First-principles data

According to DFT-PBEsol, Ag$_{2}$S$_{3}$Te in Cc, no. 9 (remark: doubtful) has a mean electron mass of 0.39 m_e.
According to DFT-r2SCAN, Au$_{2}$CaS$_{4}$Si in I222, no. 23 has a mean electron mass of 0.29 m_e.
At the r2SCAN+rVV10 level, Al$_{4}$As$_{3}$P in P3m1, no. 156 shows a mean electron mass of 0.35 m_e.
At the DFT-PBEsol level, MgTe$_{2}$Zn in Fdd2, no. 43 shows a mean electron mass of 0.13 m_e.
At the DFT-r2SCAN level, AuBr$_{2}$ClRb$_{4}$ in P2/m, no. 10 (remark: doubtful) shows a mean electron mass of 0.91 m_e.
At the r2SCAN+D3(BJ)-ATM level, FrSnTe$_{3}$ in P-1, no. 2 shows a mean electron mass of 0.67 m_e.
At the N12 level, SrCa3Al4O10 in P1 shows a mean electron mass of 0.48 m_e.
At the DFT-r2SCAN level, CuAgAu2In2Al2Te8 in C2 (remark: doubtful: the gap is so narrow that the bands may be inverted) shows a mean electron mass of 0.05 m_e.
At the DFT-r2SCAN level, Cs2Rb2Ag2PAs in Pm (remark: doubtful) shows a mean electron mass of 0.37 m_e.
According to DFT-r2SCAN, AsB$_{4}$P$_{2}$Sb in Cm, no. 8 (remark: doubtful) has a mean electron mass of 0.29 m_e.
At the optB88-vdW level, HfS$_{6}$TiZr in Cm, no. 8 (remark: doubtful) shows a mean electron mass of 0.72 m_e.
According to optPBE-vdW, AtBrMg in C2/m, no. 12 has a mean electron mass of 0.22 m_e.
According to DFT-r2SCAN, AgInSeSO8 in Cm has a mean electron mass of 0.47 m_e.
At the EV93 level, PtSSi in Pca2$_{1}$, no. 29 shows a mean electron mass of 0.30 m_e.
According to DFT-PBEsol, CsH$_{2}$I in Pmmn, no. 59 has a mean electron mass of 1.09 m_e.
At the r2SCAN+rVV10 level, an atomically thin sheet of Cr$_{2}$O$_{11}$Ta$_{2}$ in R-3m, no. 166 (1L nanosheet) shows a mean electron mass of 0.81 m_e.